Computed values

ordered Sc3Sn0.5Ge0.5S2 (C2/m), +1% uniaxial strain along [010] / r2SCAN / near-Fermi-level density of states (DOS, window half-width ≈ 0.4 eV): 0.503 states/eV per atom / strain energy E_s: 0.648 meV atom⁻¹ / uniaxial stress (tension positive): 0.976 GPa
Nb2 Pt1 S10 Sn2 (P-3m1) / SG4 / near-Fermi-level density of states (DOS, window half-width ≈ 0.4 eV): 0.266 states/eV per atom
CuPtAl12 (R-3) / PBEsol / near-Fermi-level density of states (DOS, window half-width ≈ 0.4 eV): 0.376 states/eV per atom
Co3 Ge1 Hf2 (P63/mmc) / PBEsol / near-Fermi-level density of states (DOS, window half-width ≈ 0.4 eV): 0.909 states/eV per atom / polycrystalline shear modulus in the Voigt-Reuss-Hill approximation: 90.17 GPa / Hill-averaged Young's modulus: 235.7 GPa / elastic modulus C11: 368.6 GPa / elastic modulus C12: 100.8 GPa / elastic modulus C13: 131.3 GPa
Ag3 Al1 La2 (Fmmm), +6.75% shear strain between [001] and [010] / r2SCAN / near-Fermi-level density of states (DOS, window half-width ≈ 0.4 eV): 0.745 states/eV per atom / strain energy E_s: 8.935 meV atom⁻¹ / tangential stress: 1.737 GPa
ordered NbMo0.5W0.5Se4 (Pm), +2% biaxial strain in the (001) plane, other dimensions held / rev-vdW-DF2 / near-Fermi-level density of states (DOS, window half-width ≈ 0.4 eV): 0.428 states/eV per atom / strain energy E_s: 9.679 meV atom⁻¹ / average in-plane stress (tensile positive): 3.823 GPa
Nb1 Sn2 (Fddd), +1.6% biaxial strain in the (001) plane / PBEsol / near-Fermi-level density of states (DOS, window half-width ≈ 0.4 eV): 0.535 states/eV per atom / strain energy E_s: 7.002 meV atom⁻¹ / average in-plane stress (tensile positive): 3.221 GPa
Ge1 La6 S2 Te3 (C2/m), +2.4% uniaxial strain along [010] / r2SCAN+SOC / near-Fermi-level density of states (DOS, window half-width ≈ 0.4 eV): 0.471 states/eV per atom
ordered AgAl0.75Ga0.25Te2 (Cm), -4.5% uniaxial strain along [001] / r2SCAN / near-Fermi-level density of states (DOS, window half-width ≈ 0.4 eV): 0.072 states/eV per atom / strain energy E_s: 9.478 meV atom⁻¹ / uniaxial stress (tension positive): -2.152 GPa
Y3IrCuNiAl3 (P-62c) / r2SCAN / near-Fermi-level density of states (DOS, window half-width ≈ 0.4 eV): 0.755 states/eV per atom / energy difference ΔE with respect to the P-6 ordered configuration: 3.265 meV atom⁻¹
Al1 La12 Pb3 (P4/mmm) / r2SCAN+SOC / near-Fermi-level density of states (DOS, window half-width ≈ 0.4 eV): 1.172 states/eV per atom
Mn2Pd4SiGe (Amm2), spins alternating (010) planes / MS-B86bl / near-Fermi-level density of states (DOS, window half-width ≈ 0.4 eV): 0.355 states/eV per atom / largest on-site spin moment: 4.033 μB
O8 Pt3 (R-3) / LDA / near-Fermi-level density of states (DOS, window half-width ≈ 0.4 eV): 0.607 states/eV per atom
ordered HfSe1.8Te0.2 (P3m1), -2% biaxial strain in the (0001) plane / TM / near-Fermi-level density of states (DOS, window half-width ≈ 0.4 eV): 0.150 states/eV per atom
O10 Pb4 V3 (I4/mmm) / PBEsol / near-Fermi-level density of states (DOS, window half-width ≈ 0.4 eV): 0.340 states/eV per atom / spin polarisation in the vicinity of the Fermi level: 21.80 % / largest on-site spin moment: 0.439 μB
Tl2CoSnTe4 (I-42m) / PBEsol / near-Fermi-level density of states (DOS, window half-width ≈ 0.4 eV): 0.517 states/eV per atom / largest on-site spin moment: 1.892 μB
MgGeSe3 (Pnma) / SG4 / near-Fermi-level density of states (DOS, window half-width ≈ 0.4 eV): 0.338 states/eV per atom
Ba3 Ca1 O9 Pb2 (P-3m1) / BEEF-vdW / near-Fermi-level density of states (DOS, window half-width ≈ 0.4 eV): 0.898 states/eV per atom
Cu3 Hf1 Ta2 Zn6 (Cmm2) / PBEsol / near-Fermi-level density of states (DOS, window half-width ≈ 0.4 eV): 0.460 states/eV per atom / polycrystalline shear modulus in the Voigt-Reuss-Hill approximation: 54.38 GPa / Hill-averaged Young's modulus: 143.8 GPa / VRH Poisson's ratio: 0.323 / longitudinal wave speed c_L in a polycrystal: 4.371 km/s / v_t (polycrystal): 2.237 km/s
TiPt6Ge6 (P6/mmm) / r2SCAN (remark: doubtful: the average over energy may be far from the value at the Fermi level itself, and can even change the other way) / near-Fermi-level density of states (DOS, window half-width ≈ 0.4 eV): 0.574 states/eV per atom
Al1 Fe1 Rh2 (P4/mmm), spins parallel / LDA / near-Fermi-level density of states (DOS, window half-width ≈ 0.4 eV): 0.673 states/eV per atom / spin polarisation in the vicinity of the Fermi level: -64.27 % / largest on-site spin moment: 3.104 μB
Ag6 Al5 Ti1 (Cmmm) / optPBE-vdW / near-Fermi-level density of states (DOS, window half-width ≈ 0.4 eV): 0.459 states/eV per atom
Nb3MnSi2Sn2 (P-6m2), on the lattice of Nb3TiSi2Sn2 / HSE06 / near-Fermi-level density of states (DOS, window half-width ≈ 0.4 eV): 0.350 states/eV per atom / spin polarisation in the vicinity of the Fermi level: 6.09 % / largest on-site spin moment: 3.756 μB
Ca1 Mn1 Ru1 Si2 (I-4m2), spins parallel / r2SCAN / near-Fermi-level density of states (DOS, window half-width ≈ 0.4 eV): 0.450 states/eV per atom / spin polarisation in the vicinity of the Fermi level: -11.94 % / largest on-site spin moment: 3.042 μB
Co6 Cu1 Ti5 (Immm) / LDA / near-Fermi-level density of states (DOS, window half-width ≈ 0.4 eV): 0.932 states/eV per atom
Al4 Fe1 Mn4 Ni4 Ru3 (P-43m), on the lattice of Mn4FeRu3Ni4Ga4 / r2SCAN / near-Fermi-level density of states (DOS, window half-width ≈ 0.4 eV): 0.526 states/eV per atom / spin polarisation in the vicinity of the Fermi level: 69.67 % / largest on-site spin moment: 3.398 μB
Al6 Co2 Cu3 Ni1 (Pm), +3% uniaxial strain along [001] / r2SCAN / near-Fermi-level density of states (DOS, window half-width ≈ 0.4 eV): 0.358 states/eV per atom / strain energy E_s: 7.405 meV atom⁻¹ / uniaxial stress (tension positive): 6.700 GPa
Au1 Cr1 Te2 (Cm) / N12 (remark: not the ground state) / near-Fermi-level density of states (DOS, window half-width ≈ 0.4 eV): 0.399 states/eV per atom / largest on-site spin moment: 2.887 μB
Ti2Co5NiAl4 (I4/mmm), +1.5% uniaxial strain along [001], other dimensions held / BLYP / near-Fermi-level density of states (DOS, window half-width ≈ 0.4 eV): 0.696 states/eV per atom
Fe1 Pd12 Pt3 (P4/mmm) / SOGGA11 / near-Fermi-level density of states (DOS, window half-width ≈ 0.4 eV): 1.424 states/eV per atom / spin polarisation in the vicinity of the Fermi level: -7.44 % / largest on-site spin moment: 3.247 μB
N2 Nb1 V1 (Pmm2) / PBEsol / near-Fermi-level density of states (DOS, window half-width ≈ 0.4 eV): 0.191 states/eV per atom / energy difference ΔE with respect to the Imm2 ordered configuration: 16.79 meV atom⁻¹
Pb4Zn3Se7 (R3m) / PBEsol / near-Fermi-level density of states (DOS, window half-width ≈ 0.4 eV): 0.093 states/eV per atom